{"formula": "α-Al₂O₃ (0001) (hydroxylated, bridging OH: 15.3 nm⁻²)", "case": "F atom (bonded to 2 Al of the surface) of reacted PF5 (split into F4HOP (with OH from the slab, with no bond to the surface) and F (on Al)), coverage 0.73 per nm²", "xc": "r2SCAN ΔSCF on r2SCAN+rVV10 geometries", "remark": "not checked against measurements; other products may be lower", "F 1s binding energy minus the mean 1s binding energy of the inequivalent F atoms bonded to P in gaseous PF₅ [eV]": -5.33, "initial-state part of the F 1s shift (relative to F bonded to P in gaseous PF5, the mean over its unlike such atoms) [eV]": -3.56, "final-state (screening) part of the F 1s shift (relative to F bonded to P in gaseous PF5, the mean over its unlike such atoms) [eV]": -1.77}
{"formula": "OH-terminated amorphous SiO₂ (4.1 OH nm⁻²)", "case": "F atom (bonded to Ta; F-Ta 1.87 Å; one of 4 alike) of intact adsorbed TaF5, coverage 0.69 per nm²", "xc": "HSE06 ΔSCF on r2SCAN+rVV10 geometries", "remark": "not checked against measurements; one small patch, and a learned potential made the glass; the surface is metastable, as it has a lower form", "E_B(F 1s) − E_B(F 1s of gaseous TaF₅, site bonded to Ta at 1.84 Å) [eV]": -1.99}